DFT results

Calculations on V_O–N complex near the a-HfO2/a-InGaZn4O7 interface (2.7 Å into the amorphous InGaZn4O7 from interface 1) with HISS (remark: one site in one model; includes a wider rearrangement of the stack; a lower structure may be missing; not checked against measurements) yield a defect passivation energy, N2 molecule reference, mid-gap Fermi level of amorphous InGaZn4O7 (negative = energy released) of 2.43 eV and a passivation energy relative to NH3 less 3/2 H2, EF at midgap of amorphous InGaZn4O7 (negative if exothermic) of 3.65 eV.
With r2SCAN, we obtain for missing O atom with N added, near the boundary of amorphous SiO2 on amorphous InGaZnO4 (model 2) (2.3 Å into the amorphous InGaZnO4 from interface 1) (remark: one site in one model; the defect moves or rebonds away from this site; an unsure charge correction; a lower structure may be missing; includes a wider rearrangement of the stack; not checked against measurements) a defect passivation energy, N2 molecule reference, mid-gap Fermi level of amorphous InGaZnO4 (negative = energy released) of 3.00 eV and a passivation energy relative to NH3 less 3/2 H2, EF at midgap of amorphous InGaZnO4 (negative if exothermic) of 3.99 eV.
With HISS, we obtain for V_O–N complex near the a-Al2O3/a-InGaZnO4 interface (0.7 Å into the amorphous InGaZnO4 from interface 2) (remark: one site in one model; a lower structure may be missing; not checked against measurements) a defect passivation energy, N2 molecule reference, mid-gap Fermi level of amorphous InGaZnO4 (negative = energy released) of 2.74 eV and a passivation energy relative to NH3 less 3/2 H2, EF at midgap of amorphous InGaZnO4 (negative if exothermic) of 3.96 eV.
With HSE06, we obtain for an O vacancy with added N near the interface of amorphous Al2O3 on amorphous SiO2 (0.6 Å into the amorphous Al2O3 from interface 1) (remark: one site in one model; not checked against measurements) a defect passivation energy, N2 molecule reference, mid-gap Fermi level of amorphous Al2O3 (negative = energy released) of 0.19 eV and a passivation energy relative to NH3 less 3/2 H2, EF at midgap of amorphous Al2O3 (negative if exothermic) of 1.31 eV.
With HISS, we obtain for an O vacancy with added N near the interface of amorphous HfO2 on amorphous InGa3Zn2O8 (2.5 Å into the amorphous InGa3Zn2O8 from interface 1) (remark: one site in one model; includes a wider rearrangement of the stack; a lower structure may be missing; its depth differs with its charge; not checked against measurements) a defect passivation energy, N2 molecule reference, mid-gap Fermi level of amorphous InGa3Zn2O8 (negative = energy released) of 0.07 eV and a passivation energy relative to NH3 less 3/2 H2, EF at midgap of amorphous InGa3Zn2O8 (negative if exothermic) of 1.30 eV.
With r2SCAN, we obtain for an O vacancy with added N near the interface of amorphous Al2O3 on amorphous In3GaZn2O8 (0.4 Å into the amorphous Al2O3 from interface 2) (remark: one site in one model; a nearby site is lower; a lower state of another sort isn't counted; includes a wider rearrangement of the stack; a lower structure may be missing; not checked against measurements) a defect passivation energy, N2 molecule reference, mid-gap Fermi level of amorphous In3GaZn2O8 (negative = energy released) of 1.95 eV and a passivation energy relative to NH3 less 3/2 H2, EF at midgap of amorphous In3GaZn2O8 (negative if exothermic) of 2.94 eV.
Calculations on an O vacancy with added N near the interface of SiO2 on Si3N4 (0.2 Å into the amorphous Si3N4 from interface 1) with r2SCAN (remark: one site in one model; not checked against measurements) yield a defect passivation energy, N2 molecule reference, mid-gap Fermi level of amorphous Si3N4 (negative = energy released) of -1.57 eV and a passivation energy relative to NH3 less 3/2 H2, EF at midgap of amorphous Si3N4 (negative if exothermic) of -0.58 eV.
Calculations on an O vacancy with one extra N atom near the interface between (001)-oriented bixbyite In2O3 and an amorphous Al2O3 overlayer (7.3 Å into the bixbyite In2O3 from interface 1) with HSE06 (remark: one site in one model; not checked against measurements) yield a ΔEr (exothermic if negative) for passivation with N2 molecules as the atom source or sink, at εF = midgap of In2O3 (bixbyite) of 3.29 eV and a passivation reaction energy (negative if exothermic) from NH3, releasing 3/2 H2 (Fermi level at mid-gap of bixbyite In2O3) of 4.41 eV.
With HSE06, we obtain for a V_O–N complex near the Si(001)/HfO2 interface (0.3 Å into the amorphous HfO2 from interface 1, the upper (001) face of Si against HfO2) (remark: one site in one model; the defect moves or rebonds away from this site; a nearby site is lower; includes a wider rearrangement of the stack; not checked against measurements) a passivation reaction energy referenced to molecular N2 (EF at Si mid-gap, negative = exothermic) of -1.85 eV and a NH3 passivation energy E_pass with 3/2 H2 evolved (EF = Ev + Eg/2 of Si, exothermic if negative) of -0.74 eV.
Calculations on V_O–N complex near the a-Al2O3/a-InGa3Zn2O8 interface (0.7 Å into the amorphous Al2O3 from interface 1) with r2SCAN (remark: one site in one model; a lower structure may be missing; includes a wider rearrangement of the stack; not checked against measurements) yield a defect passivation energy, N2 molecule reference, mid-gap Fermi level of amorphous InGa3Zn2O8 (negative = energy released) of 2.79 eV and a passivation energy relative to NH3 less 3/2 H2, EF at midgap of amorphous InGa3Zn2O8 (negative if exothermic) of 3.78 eV.